DFT results

crystal, space group, functional, remark, result
orthorhombic CaYPdZn, No. 38, r2SCAN meta-GGA, -, bare plasma frequency ωpl 3.77 eV; root mean square (RMS) electron velocity on the Fermi surface 4.52 ×10⁵ m/s; ρ·λ 16.5 ×10⁻¹⁶ Ω m²; minimum plasma energy ħω_p 3.59 eV; Drude plasma energy (maximum over directions) 3.91 eV; product of resistivity and electron mean free path along the most favourable axis 15.4 ×10⁻¹⁶ Ω m²
Sr2B2S5, P1, HSE06 hybrid DFT, -, calculated Eg 3.65 eV
monoclinic Ni8Ge2As, No. 12, r2SCAN meta-GGA, -, 4s orbital population per As atom (occupied states) 1.6; barycentre of the filled part of the As 4s band referenced to the Fermi energy -12.96 eV; 4p orbital population per As atom (occupied states) 3.8; barycentre of the filled part of the As 4p band referenced to the Fermi energy -5.59 eV
triclinic C12H13CdI2N5, No. 2, r2SCAN+rVV10, -, 4d orbital population per Cd atom (occupied states) 10; occupied Cd 4d band center relative to the valence band maximum -7.37 eV; 2p orbital population per C atom (occupied states) 2.8; occupied C 2p band center relative to the valence band maximum -5.37 eV; 2p orbital population per N atom (occupied states) 3.2; occupied N 2p band center relative to the valence band maximum -5.47 eV
NdCuGe2, Cmcm, r2SCAN meta-GGA, -, average Bader charge of Nd 1.53 e; average Bader charge of Cu -0.30 e; average Bader charge of Ge -0.61 e
triclinic C13H11N3OS, No. 2, r2SCAN+rVV10, -, me* at 12° from b 4.8 m_e; electron mass 12° off the c-axis 9.9 m_e; effective mass of electrons at an angle of 10° to the normal of the (100) plane 23 m_e
monoclinic C8H8BrNO2, No. 4, r2SCAN+rVV10, -, G 5.3 GPa; E 14.0 GPa; Poisson's ratio ν 0.31; calculated density 1.89 g/cc; K 11.6 GPa; universal anisotropy index A^U 2.3
monoclinic C15H12ClN3O4, No. 9, r2SCAN+rVV10, -, average Bader charge of C 0.23 e; average Bader charge of H 0.12 e; average Bader charge of O -0.85 e; average Bader charge of N -0.42 e; average Bader charge of Cl -0.22 e
tetragonal NbCo2Ir, No. 123, r2SCAN meta-GGA, -, closest Co–Ir contact distance 2.64 angstrom; closest Nb–Co contact distance 2.64 angstrom
orthorhombic ZnSiN2, -, r2SCAN meta-GGA, -, energy spacing of the two uppermost valence bands 0.00 eV
hexagonal ordered Rb0.5K0.5S, No. 189, r2SCAN+rVV10, -, principal EFG component Vzz at the Rb site -0.98 ×10²¹ V/m²; Rb-site field-gradient asymmetry parameter 0.43; absolute value of the nuclear quadrupole coupling constant of rubidium 3.16 MHz; highest ν_NQR(Rb) 1.63 MHz; principal EFG component Vzz at the K site -0.11 ×10²¹ V/m²; K-site field-gradient asymmetry parameter 0.46
LiMgPd2In2, P-3m1, r2SCAN meta-GGA, -, "CIELAB lightness L* 77; a* 5; CIELAB b* (+ yellow, − blue) 2; CIELAB chroma C* 6"
tetragonal LaNdCu2O2Te2, No. 99, r2SCAN meta-GGA, -, atomic volume 20.2 A^3/atom
tetragonal CaRu2GaP, No. 107, r2SCAN meta-GGA, -, "CIELAB lightness L* 73; a* -4; CIELAB b* (+ yellow, − blue) 3; CIELAB chroma C* 5"
TaNb4Cu4Si4, I4/m, r2SCAN meta-GGA, "metallic, and in good metals electrons carry most of the heat", ratio of bulk modulus to shear modulus 1.77; speed of sound (longitudinal) 6.48 km s⁻¹; speed of sound (transverse waves) 3.68 km s⁻¹; average elastic wave velocity vm 4.09 km s⁻¹; TD 502 K; amorphous limit of the lattice thermal conductivity 1.3 W m⁻¹ K⁻¹
orthorhombic Sr2ZnSi, No. 38, r2SCAN meta-GGA, -, G 24.2 GPa; E 59.1 GPa; Poisson's ratio ν 0.22; calculated density 3.75 g/cc; K 34.5 GPa; universal anisotropy index A^U 0.47